DFT results

formula  space group  method  G [GPa]  E [GPa]  Poisson's ratio ν  ρ_calc [g/cm³]  bulk modulus of elasticity [GPa]  A^U
NaSbP2S6  P21/c  r²SCAN  11.4  28.7  0.26  2.86  19.6  0.30